First-principles data

According to GGA-PBEsol, a neutral Te vacancy in ordered GeS0.5Te0.5 (Pm) (32-site supercell) has a computed ε(lowest unoccupied) − ε(highest occupied) of 0.172 eV.
At the RPBE level, ordered Hf0.2Ti0.8N (Immm) shows a volume of 10.3 Å³/atom.
At the GGA-PBEsol level, Al6As2PSb3 (Pmm2) shows a computed energy band gap of 0.38 eV.
At the HSE level, the (11-20) surface of TlGaPAs (R3m) (8.3 Å film) shows a VBM depth below vacuum of 5.36 eV.
At the LDA level, ordered Al0.25In0.75P0.25As0.75 (Pm) (remark: doubtful: it includes the strain energy of another functional's geometry) shows an excess enthalpy over a mechanical mixture of Pmm2 In4PAs3 and Pmm2 Al4PAs3 of 4.653 meV atom⁻¹.
According to r²SCAN, AlB2-type VB2 has a density of states within about 0.4 eV of the Fermi energy of 0.372 states/eV per atom.
According to LDA, a two-dimensional (2D) nanosheet of Mg2SiSe6S (R3) (layer number N = 1) (remark: doubtful: it includes the strain energy of another functional's geometry) has a heat of formation of -0.49 eV atom⁻¹.
At the GGA-PBEsol level, a Sn dopant on an In site in ScInGa2O6 (R3) (1/4 substitution) shows an energy of substitution of 1.38 eV.
At the r²SCAN level, a neutral Ge-on-Si antisite (site 1 of 2) in CaMgGe2Si2 (R3m) (24-atom cell) shows a density of states within about 0.4 eV of the Fermi energy of 0.167 states/eV per atom.
At the GGA-PBEsol level, Zr3CN2 (P6322) shows a density of 7.171 g/cm³, an avg. NN distance r_NN of 2.296 Å, a length of lattice vector a of 5.531 Å, a c-axis lattice parameter of 5.483 Å, an average distance between N and its 6 nearest neighbours of 2.297 Å and an average distance between C and its 6 nearest neighbours of 2.299 Å.
According to r²SCAN, a two-dimensional (2D) nanosheet of ordered Sn0.5Ge0.5Te0.5Se0.5 (remark: doubtful) has an E_vac − E_CBM of 3.25 eV.
According to BLYP, HfNi5 (F-43m) (remark: doubtful) has a density of states within about 0.4 eV of the Fermi energy of 1.089 states/eV per atom and a spin polarization P close to the Fermi level of -2.38 %.
According to rVV10, a neutral Te vacancy (3-fold site) in GeSb2Se2Te2 (R3m) (28-site supercell) has a mean outward relaxation of the nearest neighbours around the defect of -0.097 Å and a max. displacement of host atoms of 0.230 Å.
According to GGA-PBE, a (100) slab of BaCdPF (P4/nmm) (8.7 Å thick layer) has a computed energy band gap of 1.14 eV.
According to LAK, HfSi2N4 (Pm) has a computed energy band gap of 3.12 eV.
According to r²SCAN, a (10-10) thin film of TiCrSb2 (thickness ≈ 14 Å) (remark: doubtful) has a work function Φ of 4.91 eV.
At the PBE0@PBE level, a (0001) slab of beta-Si3N4 (7.3 Å thick layer) shows an E_vac − E_CBM of 3.05 eV. In experiments on Si3N4 (amorphous), the electron affinity is 2.1 eV.
At the GGA-PBEsol level, a neutral S vacancy in PdSeS (P212121) (24-site supercell) shows a mean outward relaxation of the nearest neighbours around the defect of -0.119 Å and a max. displacement of host atoms of 0.456 Å.
At the GGA-PBEsol level, Cl substituting for O (next to 2 Fe and 1 Nb) in FeNbO4 (Cmmm) (under +2% of biaxial strain in the (001) plane ({001} on the underlying tetragonal axes), 1 in 16) (remark: not the ground state) shows a length of lattice vector a of 6.659 Å, a b lattice parameter of 6.833 Å, a c-axis lattice parameter of 3.044 Å, a doped-site bond distance d_avg, averaged over the 3 nearest neighbours of 2.331 Å and an atomic volume change ΔΩ/Ω_0 of 1.662 %.
According to PBEsol+D3, a neutral Si vacancy in ZnSiO3 (R32) (relative to the pure elements, supercell of 40 atoms) (remark: doubtful: it includes the strain energy of another functional's geometry) has a defect formation energy of 11.99 eV.
At the GGA-PBEsol level, a sheet of PdS2 shows an E_vac − E_CBM of 4.28 eV.
According to PET-MAD-S 1.6 (machine-learned potential), Zn2GeSiN4 (Pc) has an incompressibility of 191 GPa.
According to GGA-PBEsol, a Ti dopant on a Hf site in HfVO4 (Cmmm) (1/4 substitution) (remark: doubtful) has an energy of substitution of 0.97 eV.
According to GGA-PBE, Au4PbBi (F-43m) has a length of lattice vector a of 8.102 Å.
According to optB88-vdW, a neutral C vacancy (next to 3 Hf and 2 Ta) in TaHfC2 (P-6m2) (32-atom cell) has a density of states within about 0.4 eV of the Fermi energy of 0.325 states/eV per atom.
According to GGA-PBEsol, Sc2O2Se (I4/mmm) has a computed energy band gap of 1.15 eV.
At the r2SCAN+D3(BJ) level, a Si dopant on a P site (site 2 of 3) in ordered AlP0.75Sb0.25 (P1) (1/12 substitution) shows a computed largest eigenvalue gap in the neighborhood of the Fermi level of 0.788 eV and a computed ε(lowest unoccupied) − ε(highest occupied) of 0.000 eV.
At the GGA-PBEsol level, a (0001) slab of hexagonal close-packed Ge (7.5 Å thick layer) (remark: doubtful) shows a density of states within about 0.2 eV of the Fermi energy of 0.651 states/eV per atom.
According to GGA-PBEsol, In2GaPAs2 (Imm2) (remark: doubtful) has a G_VRH of 31.48 GPa, an aggregate Young's modulus Y (VRH) of 80.49 GPa, a ν_VRH of 0.278, a Vickers hardness (empirical model) of 4.754 GPa, a polycrystalline P-wave velocity of 4.421 km/s and a transverse sound velocity v_t of the polycrystalline aggregate of 2.450 km/s.
At the MACE-MPA-0 (machine-learned potential) level, the (110) surface of NiAg (Pm-3m) (4.2 Å film) shows a γ_surf of 0.90 J/m^2.
At the GGA-PBE level, the (110) surface of TiSiGe (F222) (8.5 Å film) shows an avg. NN distance r_NN of 2.549 Å, an extent of the slab's atomic coordinates along the surface normal of 7.621 Å and a min. internuclear distance of 2.503 Å.
According to HSE06@PBE, a (001) slab of CaZnF4 (I41/a) (5.5 Å thick layer) has an E_vac − E_CBM of 2.64 eV.